Computed values

ZrHf$_{3}$O$_{8}$ (Amm2, #38), under biaxial strain of +2% in the (001) plane
functional: DFT-r2SCAN
remark: without LO-TO splitting
maximum zone-center phonon frequency (no LO-TO splitting): 662 1/cm

Pt$_{5}$Hf$_{3}$ (Pbam, #55)
functional: PET-OMAD-S (machine-learned potential)
remark: without LO-TO splitting
maximum zone-center phonon frequency (no LO-TO splitting): 175 1/cm

monoclinic benzene (C$_{6}$H$_{6}$) (P2$_{1}$/c, #14), under 0.5 GPa pressure
functional: rVV10
remark: without LO-TO splitting
maximum zone-center phonon frequency (no LO-TO splitting): 3117 1/cm

BaSiF6 (Fm-3m)
functional: PET-MAD-S 1.6 (machine-learned potential)
remark: without LO-TO splitting
maximum zone-center phonon frequency (no LO-TO splitting): 706 1/cm

Al$_{4}$CdSe$_{7}$ (C2/c, #15)
functional: SevenNet-0+D3(BJ) (machine-learned potential)
remark: without LO-TO splitting
maximum zone-center phonon frequency (no LO-TO splitting): 397 1/cm

NbSe2 (I41/a)
functional: MACE-MPA-0 (machine-learned potential)
remark: doubtful; without LO-TO splitting
maximum zone-center phonon frequency (no LO-TO splitting): 230 1/cm

silver hydrogen fluoride (P6$_{3}$/mmc, #194)
functional: DFT-PBEsol
remark: without LO-TO splitting
maximum zone-center phonon frequency (no LO-TO splitting): 2130 1/cm

C$_{18}$H$_{10}$Cl$_{2}$O$_{2}$S$_{2}$ (P$\bar{1}$, #2), [100] axis strained uniaxially by -2.4%
functional: PET-MAD-S 1.6+D3(BJ) (machine-learned potential)
remark: without LO-TO splitting
maximum zone-center phonon frequency (no LO-TO splitting): 3201 1/cm

Cd3Mg2S4Se (Imm2)
functional: PET-MAD-S 1.6 (machine-learned potential)
remark: without LO-TO splitting
maximum zone-center phonon frequency (no LO-TO splitting): 312 1/cm

Hg$_{6}$PbZnS$_{8}$ (Pm, #6)
functional: PET-OMAD-S (machine-learned potential)
remark: without LO-TO splitting
maximum zone-center phonon frequency (no LO-TO splitting): 293 1/cm

Hg$_{2}$U (P6/mmm, #191)
functional: DFT-PBEsol
remark: without LO-TO splitting
maximum zone-center phonon frequency (no LO-TO splitting): 119 1/cm

AlInCu$_{2}$O$_{4}$ (P2/m, #10), under 3 GPa pressure
functional: DFT-PBEsol
remark: without LO-TO splitting
maximum zone-center phonon frequency (no LO-TO splitting): 718 1/cm